First-principles data

We ran DD-r2SCAN on C at the O position in β-Ga2O3 (C2/m) (on the O site with 3 Ga neighbours at a mean 1.87 Å, net spin 1 μB at charge +5 and 0 μB at charge +4) (remark: it has rearranged away from the named sites; the same atoms are lower as another defect; an unsure charge correction; one vibration describes it poorly; such barriers missed their lab check, and real ones can be far lower) and found that its classical barrier for electron capture at charge state +5 (configuration-coordinate diagram) is 2.25 eV and its non-radiative electron-capture barrier by Marcus theory, starting from charge state +5 is 0.64 eV. We ran r2SCAN meta-GGA on L10 TiAl(111) under a thin melt-quenched Al2O3 layer (layer of 49 atoms per nm², mean of 2 samples, 111 Å² surface cell) (remark: not checked against measurements; a learned potential made the layer) and found that its k∥-conserving fraction of electron reflection is 0.34 and its fraction of electrons undergoing interband reflection is 0.07. We ran optB88-vdW//rev-vdW-DF2 on MoI2* → MoI* + I* on Mo(321) (remark: this method puts whole depositions too far uphill) and found that its ΔE_rxn (species adsorbed separately) is 0.04 eV. When gaseous PH3 (10 Pa in 100 Pa of N2) is calculated with unimolecular rate theory on ωB97M-V//PBE0-D3(BJ) (remark: this method missed its lab check on main-group rates), the log₁₀ k_uni,tot (s⁻¹), upper bound for one-step decomposition at T = 100 °C is -37.0, the log₁₀ k_uni,tot (s⁻¹), upper bound for one-step decomposition at T = 200 °C is -26.9, the log₁₀ k_uni,tot (s⁻¹), upper bound for one-step decomposition at T = 300 °C is -20.3 and the log₁₀ k_uni,tot (s⁻¹), upper bound for one-step decomposition at T = 400 °C is -15.7.